DFT (PBE) gives a nanosheet of ordered In0.5Ga0.5Se0.5Te0.5 (biaxial in-plane strain ε = +2.4%) an effective mass of electrons of 0.17 m_0. rSCAN predicts that Mg2CdZn3O6 (space group Cm) has an effective mass of electrons of 0.25 m_0. DFT (LDA) gives ordered Cd0.4Zn0.6Se0.2Te0.8 (space group Imm2) an effective mass of electrons of 0.07 m_0. DFT (r2SCAN) gives Ba4PbZr5O15 (space group P4/mmm) (remark: doubtful) an effective mass of electrons of 0.58 m_0. DFT (PBEsol) predicts that Li2BiVO6 (space group R3) (on the lattice of Li2BiNbO6) has an effective mass of electrons of 1.33 m_0. DFT (LDA) predicts that ordered GeS0.25Se0.75 (space group Pmc2_1) (-2% axial strain in the [100] direction) has an effective mass of electrons of 0.23 m_0. DFT (r2SCAN) gives Cs6OCl4 (space group R-3c) (+1% axial strain in the [0001] direction) an effective mass of electrons of 0.42 m_0. DFT (PBEsol) predicts that AlSb (space group F-43m) (on the lattice of GaSb) (remark: doubtful) has an effective mass of electrons of 0.32 m_0. When unstrained AlSb (F-43m) is measured, the electron mass is 0.3 m_e (optical). r2SCAN+D3(BJ)-ATM predicts that InS (space group P6_3mc) has an effective mass of electrons of 0.18 m_0. Experimentally, InS (orthorhombic, Pnnm) has an electron mass of 0.4 m_e. rVV10 gives tungstenite (WS2) (space group P6_3/mmc) (-1.5% isotropic strain within the (0001) plane) an effective mass of electrons of 0.51 m_0. DFT (PBEsol) gives a nanosheet of CdI2 an effective mass of electrons of 0.45 m_0. DFT (LDA) predicts that a nanosheet of ordered WS1.5Se0.5 (uniaxial strain of +1.5% parallel to the shortest primitive vector) has an effective mass of electrons of 0.33 m_0. DFT (LDA) predicts that ZnSnO3 (space group C2/m) (+2.25% shear strain between [100] and [010]) has an effective mass of electrons of 0.13 m_0. DFT (PBE) predicts that LaScO3 (space group R-3c) (cell parameters taken from LaLuO3) (remark: doubtful) has an effective mass of electrons of 1.35 m_0. DFT (PBE) predicts that LuGaO3 (space group P6_3/mmc) (shear strain of +1.5% between the [0001] and [11-20] directions) has an effective mass of electrons of 0.31 m_0. LAK gives ordered InSbS1.5Te1.5 (space group Cm) an effective mass of electrons of 0.32 m_0. PBE+U predicts that La2Ag2Ge3O10 (space group I4/mmm) has an effective mass of electrons of 0.22 m_0. rVV10 gives ZrSiC2 (space group P6_3mc) an effective mass of electrons of 0.24 m_0. DFT (PBEsol) predicts that ordered CuIn0.5Al0.5Te2 (space group I-4) has an effective mass of electrons of 0.06 m_0. AM05 gives HfSiC2 (space group P3m1) (-1% axial strain in the [0001] direction) an effective mass of electrons of 0.32 m_0. DFT (r2SCAN) predicts that rock-salt KCl (space group Fm-3m) has an effective mass of electrons of 0.45 m_0. Measurements on it find an electron mass of 0.922 m_e (polaron mass, low temperature, cyclotron resonance). DFT (r2SCAN) predicts that LaScNb2O8 (space group C2) has an effective mass of electrons of 1.44 m_0. GLLB-SC predicts that Ge2N2O (space group Cmc2_1) (-1.5% axial strain in the [001] direction) has an effective mass of electrons of 0.34 m_0. rSCAN gives ordered AlP0.25As0.5Sb0.25 (space group Pmm2) an effective mass of electrons of 0.29 m_0.